Simulation summary

neutral Fe atom interacting with a neutral Co atom in vacuum, lowest electronic state found, relative to the separated-atom limit | scalar-relativistic MP2 (remark: not checked against measurements; far from CCSD(T), as second order isn't enough) | interaction energy at a separation of 1.1 Å: 28.01 eV | interaction energy at a separation of 1.2 Å: 12.42 eV | interaction energy at a separation of 1.3 Å: 2.481 eV | interaction energy at a separation of 1.4 Å: 0.118 eV
interstitial H in amorphous InGaZnO4, mean over sites | HSE06 (relaxed in HSE06) + transition-state theory with r2SCAN prefactors (remark: a learned potential made the glass; not checked against measurements; only 18 of 64 sites gave a value; in r2SCAN it would probably ionise first at some sites; a larger cell would probably lower r2SCAN's barrier at most sites) | lg(k/s⁻¹) at 100 °C of the lowest-barrier reaction turning metal-bound H into hydroxyl, q = -1: -2.5 | lg(k/s⁻¹) at 250 °C of the lowest-barrier reaction turning metal-bound H into hydroxyl, q = -1: 2.0 | lg(k/s⁻¹) at 400 °C of the lowest-barrier reaction turning metal-bound H into hydroxyl, q = -1: 4.6
InP (F-43m) with Te on 6.25% of the P sites (1.2×10²¹ cm⁻³), periodic array of neutral dopants, at the undoped r2SCAN+rVV10 lattice, no spin-orbit coupling | HSE06 on r2SCAN geometries (remark: not checked against measurements; the sampled k-points may miss some valleys) | Fermi level position with respect to the conduction band edge (E_F − E_c): 1.073 eV
S adsorbed on clean Cu(111), coverage 1.5 nm⁻², 0.66 nm² surface cell | r2SCAN+rVV10 | mean q_Bader of added S (fcc hollow, bonded to 3 Cu): -0.63 e | avg. S-Cu bond length (fcc hollow, added S bonded to 3 Cu): 2.206 Å
gas-phase reaction AlF3 → AlF2 + F | PBE0-D3(BJ) (remark: not checked against measurements) | enthalpy change for the reaction at 298 K: 616.8 kJ/mol | reaction entropy change, ΔS_r, at 298 K and 1 bar: 147 J/(mol K)
Al [Fm-3m], compressive loading in the [111] direction, uniaxial stress state | r²SCAN | compressive Cauchy stress at a compressive strain of 12%: 18.0 GPa
gas-phase ligand-exchange reaction ZrF₄ + AlH₃ → ZrHF₃ + AlH₂F | ωB97X-D3(BJ) | Zr–F interatomic distance for the bond that reacts in the first reactant: 1.90 Å | first-reactant Mayer bond order for the Zr–F bond that undergoes reaction: 0.92 | q_Hirshfeld(Zr) in the first reactant: 1.06 e | bond distance d(Al–H) (reactant 2, reacting bond): 1.59 Å | Mayer bond order of the second reactant's reacting aluminum–hydrogen bond: 0.95 | Hirshfeld charge on Al in the second reactant: 0.49 e
aqueous reaction Si(NHSiH₃)₂(OH)-NHSiH₃ + H₃PO₄ + H₃O⁺ (Si–N cleavage, silicon nitride cluster model), associative route in 1 M pre-associated etchant with 3 extra explicit solvent waters | LC-ωPBE-D3(BJ)/SMD//B3LYP-D4 (remark: this method missed its lab check; ωB97M-V's Si-N barriers are far below those from measured etch rates) | ΔG‡ at 25 °C (maximum rise in G from the reactants or any prior minimum): 30.0 kJ/mol | log10 k (Eyring, per bond, k in s⁻¹, 25 °C, 1 M preassociated etchant): 7.5
stacking fault on (1 1 0) with displacement vector 1/4[1 -1 1] in C11b MoSi2 | r²SCAN | interface excess volume per area: -0.08 Å | minimum Si-Si distance: 2.57 Å | minimum Si-Mo distance: 2.57 Å | minimum Mo-Mo distance: 3.16 Å
neutral Xe atom interacting with a neutral Lu atom in vacuum, for the lowest-energy unrestricted determinant found | scalar-relativistic r2SCAN (remark: spin-contaminated, so the true ground state's may differ) | net unpaired electron count at an internuclear distance of 0.4 Å: 1 | net unpaired electron count at an internuclear distance of 0.45 Å: 1 | net unpaired electron count at an internuclear distance of 2.2 Å: 1 | net unpaired electron count at an internuclear distance of 2.4 Å: 1
C [Fd-3m], substitutional H impurity (H_C), neutral charge state, spin S = 1/2, off-site relaxation of hydrogen | GGA-PBEsol (remark: its small supercell probably lowers the symmetry; from a small supercell, whose images affect the defect strongly) | H–C distance (4th nearest C among the neighbors of H and of its original site): 1.97 Å | stretching constant k(H–C) for the 4th nearest C among atoms neighboring H or its starting site: 1.0 eV/Å²
neutral Ni atom interacting with a neutral Ta atom in vacuum, energies in the center-of-mass system, collision at zero impact parameter, lowest state found | scalar-relativistic MP2 (remark: not checked against measurements; lacks spin-orbit coupling, which matters here; less sure, as one determinant describes the pair poorly) | apsis of the collision at 100 eV: 1.048 Å
CaAg2 [Imma], r2SCAN structure, axes a < b < c | r²SCAN | ballistic-limit conductance per cross-sectional area, current crossing the (111) plane: 0.528 ×10¹⁵ S/m²
amorphous oxide with a metal composition of In:Ga:Zn = 1:1:4, Ga atom (bonded to 4 O; 3.77 Å from the defect) at interstitial H (charge -1; as a hydroxyl; nearest metals Zn at 2.3 Å, In at 2.6 Å, Ga at 2.7 Å, In at 2.8 Å and Ga at 2.8 Å) | r²SCAN (remark: such values missed their lab check; a learned potential made the glass; it may ionize in a larger cell; metals trap two of the electrons, and in HSE06 such forms are almost never as stable as charge +1; the sign means little, as η is near 1) | nuclear quadrupole coupling constant C_Q of ⁷¹Ga: -14.0 MHz | asymmetry η_Q of the quadrupole coupling tensor: 0.93
CH₄ on Co/Si-terminated CoSi₂(110) | RPBE//rev-vdW-DF2 (remark: the same calculation in rev-vdW-DF2 missed its lab check) | E_ads (negative if bound): 0.07 eV
CaCu5-type Cu₅Sr | PBEsol + Boltzmann transport (remark: the same calculation in r2SCAN missed its lab check) | phonon-limited electrical resistivity along a at 295 K: 13.2 μΩ·cm | c-axis phonon-limited resistivity at 295 K: 7.35 μΩ·cm | direction-averaged phonon-limited resistivity at 295 K: 10.4 μΩ·cm
AlHCl₂* on Al-terminated Al₃Ta(110) | detailed balance with unit sticking on r2SCAN+rVV10//rev-vdW-DF2 (remark: the same calculation in rev-vdW-DF2 missed its lab check on binding energies) | log10 k_des(200 °C) in s⁻¹: -7.6 | log10 k_des(300 °C) in s⁻¹: -3.3 | log10 k_des(400 °C) in s⁻¹: -0.4
W [Im-3m], Cl in an interstitial position (Clᵢ) | RPBE (remark: not checked against measurements; may not be converged with the cell's size) | formation energy relative to the most stable Cl site: 3.68 eV
a-SiO₂ with an OH site density of 4.1 sites/nm², H2O adsorbed on a full inhibitor layer of HCOOH (bound by HCOOH + OH* → CHO2* + H2O; 4.1 per nm²), 1.45 nm² supercell | optB88-vdW//r2SCAN+rVV10 (remark: r2SCAN+rVV10 missed its lab check on layers' densities and losses; one patch of a glass that a learned potential made; the reference surface relaxed to a lower form; the slab has a lower form) | molecular adsorption energy (negative if bound): -0.58 eV
GaN, N antisite on the Ga site (N_Ga), charge +2, Cs symmetry, local vibrational mode: the 3rd highest of 7 | PBEsol at r2SCAN's lattice | harmonic frequency: 861 cm⁻¹
a 4-layer stack of MoS2 in AbA CaC AcA CaC stacking, sites lettered from the bottom, anions in capitals | HSE06-D3(BJ) on r2SCAN+rVV10 geometries (remark: not checked against measurements) | electrostatic potential step Δφ across the slab (vacuum above minus below): 51.0 mV | 2D electric polarization along the upward surface normal: 0.452 pC/m
bixbyite In2O3 [Ia-3], Ge on In's site next to N on O's site, charge +1, spin 1/2, on the In site with 6 O at a mean 2.18 Å, about C1 symmetry, nucleus: In with 5 O at 2.13 to 2.32 Å and 1 N at 2.25 Å, 2.25 Å from the atom with the most spin | HSE06 (remark: this charge is never the stable one) | C_Q(¹¹⁵In): 101 MHz | asymmetry of the EFG tensor: 0.65 | Voronoi spin population of the atom: -0.005 electrons | s-orbital spin population in the atom's PAW sphere: -0.006 electrons | spin-up minus spin-down p occupation in the atom's PAW sphere: -0.006 electrons | d-orbital spin population in the atom's PAW sphere: 0.001 electrons
gas-phase reaction GaH2(OH) → GaH(OH) + H | a collision-limit estimate on ωB97M(2)//PBE0-D3(BJ) (remark: not checked against measurements) | log10 k_∞ (s⁻¹), upper bound, 200 °C: -20.0 | log10 k_∞ (s⁻¹), upper bound, 300 °C: -13.6 | log10 k_∞ (s⁻¹), upper bound, 400 °C: -9.1
single F atom inserted into amorphous WSi₂, average over structural realizations, tunnelling omitted | RPBE + harmonic transition-state theory on rescaled r2SCAN geometries and vibrations (remark: not checked against measurements; a cell of the glass isn't fully settled; a most stable site has a host atom moved to another place, and a lower one may have been missed; an unconverged hop may be higher; for H in metallic glasses such barriers are mostly above the measured ones; a learned potential made the glass; may be off by several orders of magnitude) | decimal logarithm of diffusivity D in m²·s⁻¹ at T = 25 °C: -42.9 | decimal logarithm of diffusivity D in m²·s⁻¹ at T = 100 °C: -35.7 | decimal logarithm of diffusivity D in m²·s⁻¹ at T = 400 °C: -22.8